Simulation summary

Task: estimate the B3LYP-D4/C-PCM with no outer waters result for [Cd(H3SiO4)(H2O)5]+ in water (octahedral, singlet, ligand bound by 1 O, protonated at O ×3; ligand, in any protonation state: silicate).
Answer: bond length from Cd to the ligand's O 2.198 Å, shortest bond length from Cd to water 2.352 Å and longest bond length from Cd to water 2.397 Å